DFT results

Crystal; Space group; Functional; Remark; Result
BaVN2; P4/nmm; r2SCAN; -; atomic volume 15.5 Å3/atom
Li3Cr2O5; P1, triclinic; r²SCAN+U; the magnetic order is undecided; net magnetic moment μ 0.50 μ_B/atom